{"compound": "chromium molybdenum nitride CrMoN2", "space_group": "Pmma", "method": "PBEsol", "remark": "doubtful: the cells may differ in a second way, such as a distortion that only some of them made, so their differences needn't come from the stated change", "density [g/cm³]": 8.224, "mean distance to the nearest neighbour [Å]": 2.065}
{"compound": "paraelectric hexagonal MnO3Y", "experimental value": "MnO3Y (hexagonal, P63cm): density 5.14 g/cm³ (single crystal)", "method": "PBEsol", "density [g/cm³]": 5.183, "mean distance to the nearest neighbour [Å]": 1.976, "lattice constant a [Å]": 3.564, "lattice constant c [Å]": 11.17, "mean distance from the Y site to its 6 nearest neighbours [Å]": 2.262}